Calculated properties

Crystal	Symmetry	System	measured	Theory	Remark	Result
NbRu$_{6}$Ga$_{5}$	Cmmm	-	-	DFT (r2SCAN)	-	volume 13.8 Å³ per atom
Zr$_{2}$Nb$_{3}$Re	R$\bar{3}$m	-	-	DFT (r2SCAN)	-	density 9.22 g/cm³; energy above competing phases 1 meV/atom; cohesive energy 6.53 eV/atom; states at Fermi level 1.04 per eV per atom
AgLa3N	Cmcm	neutral nitrogen-site vacancy, μ_N at the N-rich limit	-	DFT (r2SCAN)	-	formation energy 2.89 eV
LaAgPb	P63mc	-	-	DFT (r2SCAN)	-	surface energy of the lowest termination of the easiest face 0.88 J/m²; work function of the lowest termination of the easiest face 3.52 eV
V8N	P42/mnm	-	-	r2SCAN+rVV10	-	net magnetic moment 0.00 μB per atom
scheelite SrWO4	I41/a	-	formation enthalpy = -1639.7 kJ/mol, or -2.8324 eV/atom (tetragonal, 298 K)	hybrid DFT (HSE06)	-	formation energy -2.69 eV per atom
HgNi$_{2}$O$_{4}$(103) surface	I4$_{1}$/amd	-	-	r2SCAN+U+rVV10	may be polar	surface energy 1.15 J/m²
La3AlGe	Fmmm	-	-	DFT (r2SCAN)	-	formation energy -0.60 eV per atom
CuMg$_{2}$InSe$_{4}$	I$\bar{4}$2m	-	-	the study of doping limits (r2SCAN+rVV10, against HSE06's band edges)	-	p-type doping limit above the valence-band top 0.68 eV; n-type doping limit below the conduction-band bottom 0.28 eV
Ac$_{2}$SnTe(105) surface	I4$_{1}$/amd	-	-	DFT (r2SCAN)	-	work function 3.20 eV
Sr3PbI8	P63mc	(10-10) surface	-	DFT (r2SCAN)	-	surface energy 0.17 J/m²
CuPdS$_{2}$(100) surface	C2/m	-	-	DFT (r2SCAN)	-	surface energy 0.35 J/m²
CoTe2	P-3m1	-	CoTe2 (marcasite, Pnnm): density = 8 g/cm³ (from X-ray cell), cohesive energy = 3.1 eV per atom (atomization enthalpy at 298 K, emf cell)	r2SCAN+rVV10	-	density 7.74 g/cm³; energy above competing phases 21 meV/atom; cohesive energy 3.50 eV/atom; states at Fermi level 0.45 per eV per atom
LaBiO3	R3c	-	-	hybrid DFT (HSE06)	-	formation energy -2.29 eV per atom
alpha-CoSn$_{3}$	-	-	-	r2SCAN+rVV10	-	volume 20.6 Å³ per atom
TaW$_{7}$	P4/mmm	-	-	r2SCAN, harmonic	-	lowest optical phonon at Γ (negative if imaginary) by r2SCAN 131 cm⁻¹; highest phonon at Γ without the LO shift by r2SCAN 222 cm⁻¹; lowest phonon among the waves that double the cell (negative if imaginary) by r2SCAN 70 cm⁻¹; most imaginary phonon (negative, or 0 if there is none) by r2SCAN 0 cm⁻¹; top of the phonon spectrum by r2SCAN 224 cm⁻¹; mean phonon frequency by r2SCAN 165 cm⁻¹